DFT results

With r2SCAN meta-GGA, we obtain for AgTi2C (P63/mmc) a formation energy of -0.52 eV/atom.

Calculations on Cs2GeTeS2 (C2/m) with r²SCAN+rVV10 yield a formation energy of -1.02 eV/atom.

Calculations on Al2ZrHfC2N2 (R-3m) with r2SCAN meta-GGA yield a formation energy of -1.07 eV/atom.

With r²SCAN+rVV10, we obtain for Li3BiZn2O6 (Fddd) a formation energy of -1.69 eV/atom.

With r2SCAN meta-GGA, we obtain for V2MgRb2Cs4PoO8 (I-4) a formation energy of -2.21 eV/atom.

With r2SCAN meta-GGA, we obtain for Ni3MnSi8 (Pm-3m) a formation energy of -0.31 eV/atom.

With r²SCAN+U+rVV10, we obtain for TiWSiO12P2 (P-1) a formation energy of -2.63 eV/atom.

With r2SCAN meta-GGA, we obtain for Nb3Ti5N10 (Amm2) a formation energy of -1.51 eV/atom.

Calculations on Ga11K31Te12 (P3) with r2SCAN meta-GGA yield a formation energy of -0.85 eV/atom.

In experiments on MoS3 (phase not stated), the formation enthalpy is -61.2 kcal/mol (298 K). Calculations on MoS3 (Ama2) with r²SCAN+rVV10 yield a formation energy of -0.25 eV/atom.

With r²SCAN+U, we obtain for MnLa2O4 (P42/ncm) a formation energy of -3.19 eV/atom.

Calculations on GaIrRuTi (F-43m) with r2SCAN meta-GGA yield a formation energy of -0.88 eV/atom.

Calculations on Sn6Ag9Pt2Li7 (P3m1) with r2SCAN meta-GGA yield a formation energy of -0.29 eV/atom.

Calculations on GaTi4ZrHfCsSi9Te2 (Pmm2) with r²SCAN+rVV10 yield a formation energy of -0.68 eV/atom.

With r2SCAN meta-GGA, we obtain for Ba3Sb2Te6 (R-3c) a formation energy of -1.13 eV/atom.

With r²SCAN+rVV10, we obtain for SnNa2GeP2 (Pm) a formation energy of -0.36 eV/atom.

Calculations on Ta5Ge3B (P63/mcm) with r2SCAN meta-GGA yield a formation energy of -0.50 eV/atom.

Calculations on Bi2Ca6S9 (P-31m) with r²SCAN+rVV10 yield a formation energy of -1.85 eV/atom.

Calculations on Ga4Au3K (P4/mmm) with r2SCAN meta-GGA yield a formation energy of -0.27 eV/atom.

With r2SCAN meta-GGA, we obtain for TaHf4N5 (I4/mmm) a formation energy of -1.73 eV/atom.

With HSE06 hybrid DFT, we obtain for ZnBa2O2Te (P4/mmm) a formation energy of -2.00 eV/atom.

Calculations on CuBiO2 (P2/c) with r²SCAN+U+rVV10 yield a formation energy of -0.96 eV/atom.

Calculations on Ba3Pb2O3 (I4/mmm) with r²SCAN+rVV10 yield a formation energy of -2.01 eV/atom.

With r²SCAN+rVV10, we obtain for InGa2Te3 (C2/m) a formation energy of -0.40 eV/atom.

Calculations on CaY2HfTe6 (P-31m) with r²SCAN+rVV10 yield a formation energy of -1.47 eV/atom.

Calculations on ZnNa2SiTe4 (I-42m) with r²SCAN+rVV10 yield a formation energy of -0.52 eV/atom.

Calculations on Bi2Sn12HgIr11Ni2 (R-3m) with r2SCAN meta-GGA yield a formation energy of -0.20 eV/atom.

Calculations on MgSi5P2 (P-4m2) with r2SCAN meta-GGA yield a formation energy of -0.20 eV/atom.

Calculations on Mg2AuO2Cl (R-3m) with r2SCAN meta-GGA yield a formation energy of -1.98 eV/atom.

With r²SCAN+rVV10, we obtain for Zn3CdS4 (Pmn21) a formation energy of -0.92 eV/atom.

Calculations on BiLa7O12 (R-3) with r²SCAN+rVV10 yield a formation energy of -3.40 eV/atom.

With r²SCAN+U, we obtain for Co2Y2SrSi3O12 (I41/acd) a formation energy of -3.06 eV/atom.